Simulation summary

IrPd3 [I4/mmm] was studied in LDA, where its calculated band gap equals 0.00 eV.

Within HSEsol, Ti2ZrVGe2 [P-4m2] (-1.5% biaxial strain in the (001) plane) is found to have a calculated band gap of 0.00 eV.